First-principles data

Crystal  Case  Functional  Remark  ¹⁷O QCC (C_Q) [MHz]
melt-quenched amorphous InGaZnO4 (quench rate 3 K/ps)  O atom (bonded to 3 In and 1 Zn at 1.97 to 2.29 Å), defect-free, melt-quenched sample 1  r²SCAN with semicore states  such values missed their lab check; a learned potential made the glass  1.62